Simulation summary

At the a test of r²SCAN+rVV10's magnetic order (no splitting calculated) level, Fe2Na2OS2 [I4/mmm] shows an average altermagnetic splitting ⟨ΔE⟩ from HSE06 of 0.000 eV. At the r²SCAN+rVV10 level, As2Br9K3 [P-3m1] shows a density ρ of 3.71 g/cm³, an energy relative to the most stable decomposition products of 10 meV atom⁻¹ and a crystal binding energy relative to isolated atoms of 2.72 eV/atom. At the r2SCAN meta-GGA level, NbW8Mn [R3m] (no spin) shows a volume per atom of 15.6 Å³/atom. According to optB86b-vdW, Bi4KLa5Te2 [P-3m1] has a ΔE_f of -1.22 eV/atom. At the r²SCAN+rVV10 level, HfTe5 [Cmcm] shows a ΔE_f of -0.50 eV/atom. According to r²SCAN+rVV10, Cl4HgLiRb [Ama2] has a density ρ of 3.64 g/cm³, an energy relative to the most stable decomposition products of 42 meV atom⁻¹ and a crystal binding energy relative to isolated atoms of 2.82 eV/atom. According to r²SCAN+U, CoMnNa3NiO6 [Cm] has a density ρ of 4.75 g/cm³. According to r²SCAN+rVV10, BiCs2HRb2 [Cmc21] has a density ρ of 4.19 g/cm³, an energy relative to the most stable decomposition products of 22 meV atom⁻¹ and a crystal binding energy relative to isolated atoms of 1.78 eV/atom. At the r²SCAN+rVV10 level, Br2V [P312] shows a volume per atom of 24.4 Å³/atom. At the r2SCAN meta-GGA level, As2HgLi2Mg [P-4m2] shows a volume per atom of 20.2 Å³/atom. According to r²SCAN+rVV10, FeLiS3Sc [P6322] has a ΔE_f of -1.48 eV/atom. According to r2SCAN meta-GGA, Cu2MnSiTe4 [Pmn21] has a volume per atom of 27.3 Å³/atom.